First-principles data

1. InGaZnO4 (amorphous), O atom (bonded to 2 In and 1 Zn at 1.92 to 2.07 Å), melt-quench model no. 8, without defects: r2SCAN with semicore states (remark: such values missed their lab check; a learned potential made the glass) quadrupole coupling C_Q of ¹⁷O 5.10 MHz